With r2SCAN meta-GGA, we obtain for Sr2ZnGa2 (C2/m) a V/N of 26.3 Å³/atom.

Calculations on a MnCuSrGe2(100) slab (I-4m2, #119) (8.4 Å thick layer) with HSE06 hybrid DFT (remark: doubtful: it includes the strain energy of another functional's geometry) yield a surface energy of 1.14 J m-2.

With r2SCAN meta-GGA, we obtain for AuCa2Sr2 (C2/m, #12) (remark: doubtful: the cell's symmetry or starting geometry may have kept it from a lower structure) a lattice parameter along the a axis of 8.373 Å, a lattice parameter b of 13.70 Å and a cell length c of 8.128 Å.

With DFT (PBEsol), we obtain for the point defect Al_Fe in FeLa2BaS5 (I4/mcm, #140) (1-in-4 replacement) (remark: doubtful: it relaxed to a cell whose proportions differ from the given one's by over 8%) a substitution energy of -1.63 eV.

With DFT (PBEsol), we obtain for the (010) surface of orthorhombic TlO4Cl (Pnma) (8.6 Å film) an EA of 2.77 eV.

Calculations on a La6PAs5(010) slab (C2/m, #12) (6.5 Å thick layer) with DFT (PBEsol) yield a surface energy of 1.28 J m-2.

With SCAN, we obtain for the point defect Vac_Sn[0] (next to 4 Ge) in ordered Si0.5Ge0.3Sn0.2 (Cm, #8) (30-atom supercell, referenced to the pure elements) (remark: doubtful: it includes the strain energy of another functional's geometry) a formation enthalpy of 2.68 eV.

With HLE17, we obtain for Mg substituting for Ge in Bi4Ge3O12 (I-43d) (1 in 6) a M_tot per cell of 1.998 μB and a largest atomic spin magnetic moment of 0.157 μB.

Calculations on the point defect N_i[0] in PdV2 (Fd-3m, #227) (24-atom supercell) with r2SCAN meta-GGA yield a maximum atomic displacement in the host lattice of 0.734 Å.

Calculations on ZnHg3Te4 (P-43m) with r2SCAN meta-GGA yield an E_f of -0.28 eV atom⁻¹.

Calculations on the point defect Bi_Te (site 2 of 4) in Mo2TiSe2Te4 (P3m1, #156) (1-in-16 replacement) with SCAN+rVV10 (remark: doubtful: the cell isn't fully relaxed) yield a M_tot per cell of 1.034 μB and a largest atomic spin magnetic moment of 0.147 μB.

With r2SCAN meta-GGA, we obtain for the point defect Mg_Ag (4-fold site) in Al4ZnAg3Sr2 (C222, #21) (1-in-9 replacement) a substitution energy of 0.36 eV.

With DFT (PBEsol), we obtain for the point defect Vac_Y[0] (next to 5 Co and 2 Zn) in ZnCo3Y4 (Pmm2, #25) (32-atom supercell, referenced to the pure elements) (remark: doubtful: it relaxed to a cell whose proportions differ from the given one's by over 8%) a formation enthalpy of 3.01 eV.

With PET-OMAD-S+D3(BJ) (machine-learned potential), we obtain for As substituting for P (next to 2 Al, 1 Ga and 1 P) in GaAlP2 (C2/m) (1 in 16) a substitution energy of 0.34 eV.

With DFT (PBEsol), we obtain for TaCrF6 (P4/mmm, #123) a V/N of 15.9 Å³/atom.

Calculations on the (001) surface of FeAuZn (P4/nmm) (9.5 Å film) with r2SCAN meta-GGA yield a density of states within about 0.2 eV of the Fermi energy of 0.439 states/eV per atom, a spin polarization near the Fermi level of -35.19 % and a largest atomic spin magnetic moment of 2.831 μB.

With HSE06 hybrid DFT, we obtain for the point defect C_N in Zr2Hf5N2 (C2/m, #12) (1-in-8 replacement) a density of states within about 0.4 eV of the Fermi energy of 0.631 states/eV per atom.

With r2SCAN meta-GGA, we obtain for Sr substituting for Ca in CaMgAl4 (F-43m) (1 in 8) a lattice parameter along the a axis of 7.836 Å, an average bond length at the dopant site (16 nearest neighbors) of 3.342 Å and a relative variation of the volume per atom of 0.832 %.

With PET-OMat-S (machine-learned potential), we obtain for W4TaZr (P6_3mc, #186) an E_f of -0.02 eV atom⁻¹.

Calculations on AgHfGe2 (P4/nmm, #129) with r2SCAN meta-GGA yield a V/N of 17.7 Å³/atom.

With r2SCAN meta-GGA, we obtain for a SnGaPd2Sr(100) slab (P4/nmm, #129) (4.6 Å thick layer) a density of states within about 0.2 eV of the Fermi energy of 0.452 states/eV per atom.

With DD-r²SCANH, we obtain for GaAgSTe (I2_12_12_1, #24) a calculated width of the largest electronic gap close to EF of 1.757 eV and a calculated E_gap (HOMO-LUMO) of 1.757 eV.

With r2SCAN meta-GGA, we obtain for the point defect Vac_O[0] (site 5 of 7) in Nb2Mg2O7 (P-1, #2) (44-atom supercell, referenced to the pure elements) a formation enthalpy of 5.91 eV.

With DFT (PBEsol), we obtain for a neutral U vacancy in U4Re7Si6 (Im-3m) (34-atom cell) a density of states within about 0.4 eV of the Fermi energy of 0.883 states/eV per atom.

With DFT (PBEsol), we obtain for a Bi2SrO6(11-20) slab (P-31m, #162) (8.4 Å thick layer) a surface energy of 1.02 J m-2.

With DFT (PBEsol), we obtain for the point defect Co_Pd (site 2 of 4) in Bi2AgPd9 (P4/mmm, #123) (1-in-18 replacement) a substitution energy of 1.30 eV.

With optB86b-vdW, we obtain for Ni2Ge (P-62m, #189) a density of states within about 0.4 eV of the Fermi energy of 0.457 states/eV per atom.

With DFT (PBEsol), we obtain for an InRuZrSc(110) slab (P4mm, #99) (9.1 Å thick layer) a work function φ of 4.07 eV.

Calculations on a NaRb2As(11-20) slab (P6_3/mmc, #194) (10.8 Å thick layer) with HSE06 hybrid DFT yield a calculated lowest direct band-gap energy E_dir of 0.585 eV.

With r2SCAN meta-GGA, we obtain for Li substituting for Cu (site 1 of 2) in Cu3SbSe4 (I-42m) (1 in 12) a lattice parameter along the a axis of 5.682 Å, a cell length c of 11.31 Å, an average bond length at the dopant site (4 nearest neighbors) of 2.525 Å and a relative variation of the volume per atom of 0.789 %.

With HSE12s, we obtain for Ga5AlZn2Ti4 (Cm, #8) a density of states within about 0.4 eV of the Fermi energy of 0.309 states/eV per atom and an energy relative to the composition-weighted average of Ti2ZnAl3 and Ti2ZnGa3 in their Cmmm forms of -2.653 meV atom⁻¹.

Calculations on the point defect Cd_i[0] in Cd2CaCs2Te4 (C2/m, #12) (36-atom supercell, referenced to the pure elements) with r²SCAN+D3(BJ)-ATM (remark: doubtful: it includes the strain energy of another functional's geometry) yield a formation enthalpy of 1.41 eV.